First-principles data

crystal	space group	method	result
Cd₆SeS₅	P-62m, #189	LDA	elastic constant C33 166.7 GPa; elastic constant C44 11.60 GPa; Poisson's ratio (Hill average) 0.406; longitudinal speed of sound in a polycrystal 4.331 km/s; transverse speed of sound in a polycrystal 1.725 km/s; elastic Debye temperature 215.2 K
LiCa2SbO	P4/mmm	PBEsol	elastic constant C33 96.52 GPa; elastic constant C44 55.58 GPa; Poisson's ratio (Hill average) 0.186; longitudinal speed of sound in a polycrystal 5.697 km/s; transverse speed of sound in a polycrystal 3.539 km/s; elastic Debye temperature 432.5 K
SrOsIrSe6	P312	HSE06	elastic constant C33 95.60 GPa; elastic constant C44 43.40 GPa; Poisson's ratio (Hill average) 0.307; longitudinal speed of sound in a polycrystal 4.197 km/s; transverse speed of sound in a polycrystal 2.213 km/s; elastic Debye temperature 260.4 K
Sn₂Ge₃C	P3m1, #156	HSE06	elastic constant C33 176.8 GPa; elastic constant C44 42.26 GPa; Poisson's ratio (Hill average) 0.245; Vickers hardness (empirical estimate) 6.901 GPa; longitudinal speed of sound in a polycrystal 4.834 km/s; transverse speed of sound in a polycrystal 2.810 km/s
AuCs₅O₂S	P4/mmm, #123	LDA	elastic constant C33 65.45 GPa; elastic constant C44 5.13 GPa; Poisson's ratio (Hill average) 0.354; longitudinal speed of sound in a polycrystal 2.765 km/s; transverse speed of sound in a polycrystal 1.315 km/s; elastic Debye temperature 136.6 K
ZnRbSbCl₆	P312, #149	PBEsol	elastic constant C33 15.63 GPa; elastic constant C44 6.36 GPa; Poisson's ratio (Hill average) 0.343; longitudinal speed of sound in a polycrystal 2.870 km/s; transverse speed of sound in a polycrystal 1.402 km/s; elastic Debye temperature 149.8 K
Al₃Rh₂Nb	P4/mmm, #123	PBEsol	elastic constant C33 256.1 GPa; elastic constant C44 124.6 GPa; Poisson's ratio (Hill average) 0.281; longitudinal speed of sound in a polycrystal 6.512 km/s; transverse speed of sound in a polycrystal 3.595 km/s; elastic Debye temperature 492.4 K
YTiNi4Ga2	P-6m2	PBEsol	elastic constant C33 185.9 GPa; elastic constant C44 37.74 GPa; Poisson's ratio (Hill average) 0.331; longitudinal speed of sound in a polycrystal 5.230 km/s; transverse speed of sound in a polycrystal 2.627 km/s; elastic Debye temperature 361.3 K
Ti₂WTaS₈	P3m1, #156	rVV10	elastic constant C33 50.13 GPa; elastic constant C44 5.54 GPa; Poisson's ratio (Hill average) 0.301
CsCaLaI6	P312	PBEsol	elastic constant C33 4.46 GPa; elastic constant C44 3.64 GPa; Poisson's ratio (Hill average) 0.334; longitudinal speed of sound in a polycrystal 1.592 km/s; transverse speed of sound in a polycrystal 0.795 km/s; elastic Debye temperature 71.29 K
SnTiZr	P4/nmm, #129	PBEsol	elastic constant C33 213.3 GPa; elastic constant C44 55.23 GPa; Drude plasma energy (mean over directions) 3.509 eV; Drude plasma energy (in the basal plane) 4.039 eV; Drude plasma energy (along c) 2.076 eV; resistivity times mean free path, ρλ (mean over directions) 13.61 10⁻¹⁶ Ω m²
InLa₂BaN	P4/mmm, #123	HSE06	elastic constant C33 102.1 GPa; elastic constant C44 31.54 GPa; Poisson's ratio (Hill average) 0.239; longitudinal speed of sound in a polycrystal 4.055 km/s; transverse speed of sound in a polycrystal 2.375 km/s; elastic Debye temperature 254.2 K
MoZn8	I4/mmm	PBEsol	elastic constant C33 170.5 GPa; elastic constant C44 69.76 GPa; Poisson's ratio (Hill average) 0.313; longitudinal speed of sound in a polycrystal 4.751 km/s; transverse speed of sound in a polycrystal 2.477 km/s; elastic Debye temperature 343.5 K
PdCa₂	I4/mmm, #139	PBEsol	elastic constant C33 43.50 GPa; elastic constant C44 15.46 GPa; Drude plasma energy (mean over directions) 4.013 eV; Drude plasma energy (in the basal plane) 3.766 eV; Drude plasma energy (along c) 4.466 eV; resistivity times mean free path, ρλ (mean over directions) 18.67 10⁻¹⁶ Ω m²
ordered Rb₂S₀.₅Se₀.₅	P4/mmm, #123	PBEsol	elastic constant C33 29.35 GPa; elastic constant C44 6.46 GPa; Poisson's ratio (Hill average) 0.302; longitudinal speed of sound in a polycrystal 2.905 km/s; transverse speed of sound in a polycrystal 1.546 km/s; elastic Debye temperature 150.6 K
InZr₃Hf₂	P4/mmm, #123	PBEsol	elastic constant C33 142.2 GPa; elastic constant C44 62.35 GPa; Drude plasma energy (mean over directions) 4.279 eV; Drude plasma energy (in the basal plane) 4.617 eV; Drude plasma energy (along c) 3.508 eV; resistivity times mean free path, ρλ (mean over directions) 10.64 10⁻¹⁶ Ω m²
CuYOTe	P4/nmm, #129	r²SCAN	elastic constant C33 110.7 GPa; elastic constant C44 25.22 GPa; Poisson's ratio (Hill average) 0.307; longitudinal speed of sound in a polycrystal 4.455 km/s; transverse speed of sound in a polycrystal 2.350 km/s; elastic Debye temperature 295.1 K
Sc₃S₂	R-3m, #166	HSE12	elastic constant C33 161.8 GPa; elastic constant C44 63.22 GPa; Poisson's ratio (Hill average) 0.236; longitudinal speed of sound in a polycrystal 7.104 km/s; transverse speed of sound in a polycrystal 4.175 km/s; elastic Debye temperature 513.0 K
Ba2TaO4	I4/mmm	HSE06	elastic constant C33 194.3 GPa; elastic constant C44 39.05 GPa; Poisson's ratio (Hill average) 0.305; longitudinal speed of sound in a polycrystal 4.893 km/s; transverse speed of sound in a polycrystal 2.590 km/s; elastic Debye temperature 342.1 K
SrLuZn2Si2	P-3m1	PBEsol	elastic constant C33 83.23 GPa; elastic constant C44 44.05 GPa; Drude plasma energy (mean over directions) 3.503 eV; Drude plasma energy (in the basal plane) 4.130 eV; Drude plasma energy (along c) 1.641 eV; resistivity times mean free path, ρλ (mean over directions) 19.37 10⁻¹⁶ Ω m²
Al₃CuPt₂	P-3m1, #164	r²SCAN	elastic constant C33 304.8 GPa; elastic constant C44 55.41 GPa; Poisson's ratio (Hill average) 0.349; longitudinal speed of sound in a polycrystal 4.918 km/s; transverse speed of sound in a polycrystal 2.368 km/s; elastic Debye temperature 329.3 K
ordered Y₂In₀.₅Al₀.₅	P-6m2, #187	HSE12	elastic constant C33 107.8 GPa; elastic constant C44 42.48 GPa; Poisson's ratio (Hill average) 0.308; longitudinal speed of sound in a polycrystal 4.317 km/s; transverse speed of sound in a polycrystal 2.275 km/s; elastic Debye temperature 250.5 K
SnCu₃Sr₂	R-3m, #166	PBEsol	elastic constant C33 96.86 GPa; elastic constant C44 23.95 GPa; Drude plasma energy (mean over directions) 4.745 eV; Drude plasma energy (in the basal plane) 4.312 eV; Drude plasma energy (along c) 5.512 eV; resistivity times mean free path, ρλ (mean over directions) 14.16 10⁻¹⁶ Ω m²
ScY₃Mg₂	P4/mmm, #123	PBEsol	elastic constant C33 45.08 GPa; elastic constant C44 39.31 GPa; Poisson's ratio (Hill average) 0.296; longitudinal speed of sound in a polycrystal 4.369 km/s; transverse speed of sound in a polycrystal 2.352 km/s; elastic Debye temperature 260.9 K
CdSr₂O₃	P-3m1, #164	PBEsol	elastic constant C33 167.3 GPa; elastic constant C44 47.88 GPa; Poisson's ratio (Hill average) 0.314; longitudinal speed of sound in a polycrystal 5.267 km/s; transverse speed of sound in a polycrystal 2.743 km/s; elastic Debye temperature 367.2 K
In4GeS3	I4/mmm	HSE12	elastic constant C33 129.6 GPa; elastic constant C44 33.24 GPa; Poisson's ratio (Hill average) 0.275; longitudinal speed of sound in a polycrystal 4.448 km/s; transverse speed of sound in a polycrystal 2.477 km/s; elastic Debye temperature 293.2 K
CdAg₂SiTe₄	I-42m, #121	r²SCAN	elastic constant C33 56.40 GPa; elastic constant C44 19.72 GPa; Poisson's ratio (Hill average) 0.352; longitudinal speed of sound in a polycrystal 3.361 km/s; transverse speed of sound in a polycrystal 1.607 km/s; elastic Debye temperature 170.2 K
MgCd₂S₂Te	P3m1, #156	PBEsol+D3	elastic constant C33 82.40 GPa; elastic constant C44 10.31 GPa; Poisson's ratio (Hill average) 0.383; longitudinal speed of sound in a polycrystal 3.980 km/s; transverse speed of sound in a polycrystal 1.732 km/s; elastic Debye temperature 194.6 K
RbCaSbBr6	P312	PBEsol	elastic constant C33 8.62 GPa; elastic constant C44 4.97 GPa; Poisson's ratio (Hill average) 0.333; longitudinal speed of sound in a polycrystal 2.136 km/s; transverse speed of sound in a polycrystal 1.070 km/s; elastic Debye temperature 105.8 K
AgNaF₆	R-3, #148	PBEsol	elastic constant C33 25.47 GPa; elastic constant C44 12.43 GPa; transverse speed of sound in a polycrystal 1.395 km/s; elastic Debye temperature 188.6 K
SnIn₂CuSr	I4mm, #107	PBEsol	elastic constant C33 94.04 GPa; elastic constant C44 30.87 GPa; Drude plasma energy (mean over directions) 4.683 eV; Drude plasma energy (in the basal plane) 5.342 eV; Drude plasma energy (along c) 2.953 eV; resistivity times mean free path, ρλ (mean over directions) 20.95 10⁻¹⁶ Ω m²
AlInCuLiSe₄	I-4, #82	PBEsol	elastic constant C33 71.26 GPa; elastic constant C44 24.95 GPa; highest zone-centre vibration of the computed cell 389.4 cm⁻¹; energy of mixing from Cu2InAlSe4 and Li2InAlSe4 in the I-4 structure 7.088 meV/atom; Poisson's ratio (Hill average) 0.326; longitudinal speed of sound in a polycrystal 4.027 km/s